Simulation summary

Si vacancy with added 4 H near the interface of HfO2 on Si(001), 3.1 Å beneath the top (001) surface of Si in contact with HfO2, interface 1 / HISS (remark: one site in one model; includes a wider rearrangement of the stack; its rebonding leaves an atom further out short of a bond; its depth differs with its charge; not checked against measurements) / ΔE_rxn for passivation (ref. molecular H2, E_F at Si midgap, neg. = exothermic) -2.43 eV
monoclinic HfO2 (No. 14), H–W defect pair (H_i–W_Hf), total magnetization (μB): 2 for q = +1, 1 for q = 0, metastable minimum for q = +1 / HISS (remark: the carrier changes its orbital on the way; one vibration describes it poorly; the carrier moves to other atoms on the way, and a lower barrier may exist; such barriers missed their lab check, and real ones can be far lower) / Marcus barrier for electron capture in charge state +1 0.02 eV
restructured a-Si3N4 bearing F and NH, with 5.2 HF nm⁻² adsorbed, reaction HF(g) → HF(surface, split or whole), 1.16 nm² slab cell / r2SCAN+rVV10 (remark: not checked against measurements; a rebuilt layer, which a real surface needn't reach; its edge-sharing tetrahedra may be unusually reactive; one patch of a glass that a learned potential made) / coverage-averaged reaction energy, 0 → this coverage -2.05 eV / average reaction energy from 3.4 per nm² to this coverage -1.21 eV
gaseous Nb(NtBu)F, name: (tert-butylimido)fluoroniobium / G0W0@ωB97X-D3(BJ)//ωB97X-D3(BJ) (remark: not checked against measurements) / IE of occupied level 1, numbered from the top with degenerate levels merged 7.2 eV / IE of occupied level 2, numbered from the top with degenerate levels merged 7.4 eV / IE of occupied level 3, numbered from the top with degenerate levels merged 9.5 eV / IE of occupied level 4, numbered from the top with degenerate levels merged 9.7 eV / IE of occupied level 5, numbered from the top with degenerate levels merged 12.2 eV / IE of occupied level 6, numbered from the top with degenerate levels merged 12.3 eV
a-SiO2 (4.1 F/nm²), C atom (bonded to 3 H and Hf) of intact adsorbed Hf(MeCp)2Me(OMe), θ = 0.69 nm⁻² / r2SCAN ΔSCF on r2SCAN+rVV10 geometries (remark: its lab check passed, but had no case like this; one small patch, and a learned potential made the glass; the surface is metastable, as it has a lower form; partly dissociated, with a bond stretched by over 18%) / C 1s core-level binding energy (CLBE, from the surface's pre-adsorption vacuum level, aligned to one measured peak) 288.52 eV
bare Ag(111), etch step CH3F(g) → CH3 (on 2 Ag) + F (on 3 Ag) (CH3F breaking its C-F bond), 1.15 nm² cell / transition-state theory on RPBE//r2SCAN+rVV10 (remark: not checked against measurements) / base-10 logarithm of the forward rate per unoccupied site in s⁻¹, from the gas at 1 Torr, 25 °C -25.0 / base-10 logarithm of the forward rate per unoccupied site in s⁻¹, from the gas at 1 Torr, 250 °C -12.3 / base-10 logarithm of the forward rate per unoccupied site in s⁻¹, from the gas at 1 Torr, 600 °C -5.3
LaCl3 bulk (P63/m), etch reaction LaCl3(s) + 2 H(Me2amd)(g) → LaCl(Me2amd)2(g) + 2 HCl(g) (Me2amd = N,N'-dimethylacetamidinate) / r2SCAN+rVV10 / overall reaction energy per atom removed 4.26 eV
Ru(0001)-(1×1)-H with H in all fcc hollows, C atom (bonded to 2 H, C and Si) of intact adsorbed (3-aminopropyl)triethoxysilane, θ = 0.63 nm⁻² / r2SCAN ΔSCF on r2SCAN+rVV10 geometries (remark: not checked against measurements; at best metastable, as a reacted form is lower; the hole is probably overscreened in this small cell) / core-level C 1s binding-energy shift (relative to C bonded to 2 H, C and Si in gaseous APTES, after adding the adsorbate-free surface's work function) 0.10 eV / final-state (screening) part of the C 1s shift (relative to C bonded to 2 H, C and Si in gaseous APTES, after adding the adsorbate-free surface's work function) -1.19 eV
substitutional C on an O site with added H near the amorphous SiO2/amorphous InGaZnO4 interface, a-SiO2 side of interface 1, d = 1.2 Å / HISS (remark: one site in one model; includes a wider rearrangement of the stack; an unsure charge correction; its depth differs with its charge; not checked against measurements) / binding energy of H relative to a free H atom (positive if bound), charge state +2 before and after binding 1.76 eV
clean GaAs(110) surface after uptake of 2.2 O atoms/nm², 1.35 nm² slab cell / r2SCAN+rVV10 (remark: a rebuilt layer, which a real surface needn't reach; this method missed its lab check on level shifts) / ΔV_vac relative to the unmodified surface, referenced to the bulk-like potential in the slab interior -0.14 eV
4H-SiC(000-1):H (1 H per top C), etch step (*Si)2CH2 + H(g) → (*Si)CH3 + *Si• (H• breaking the C-Si back bond, from the C side; once the site has reacted with 1 H2), A_cell = 0.98 nm² / RPBE//r2SCAN+rVV10 (remark: r2SCAN+rVV10 missed its lab check on barriers; a lower path may exist; for an etchant aimed at that atom, though a free one may go elsewhere; on the hexagonally stacked one of this polytype's two terraces; semilocal DFT tends to lower or remove radicals' barriers) / energy barrier from the adsorbed reactants to the transition state 0.27 eV / relative TS energy (separated reactants = 0) 0.34 eV / activation energy of the reverse reaction 2.02 eV / overall activation barrier ΔE‡ (largest uphill difference between any state and a subsequent one) 0.34 eV
non-crystalline InGaZnO4 carrying 6.9 OH per nm² of surface, surface Ga atom (bonded to 3 O, and to N of the adsorbate; 1.1 Å below the adsorbate-free surface's top heavy atom) beside the adsorbed product of the step O-Hf(NEtMe)3* + H2O → O-Hf(NEtMe)2(OH)* + HNEtMe (earlier: Hf(NEtMe)4 binds at O-H and loses NEtMe as HNEtMe), θ = 0.86 nm⁻² / PBEsol ΔSCF on r2SCAN+rVV10 geometries (remark: its lab check passed, but had no case like this; one small patch, and a learned potential made the glass; the surface is metastable, as it has a lower form; its calibration, in a metal, may not carry over; the product may have lower forms) / Ga 2p3/2 core-level binding energy (CLBE, from the surface's pre-adsorption vacuum level, aligned to one measured peak) 1121.71 eV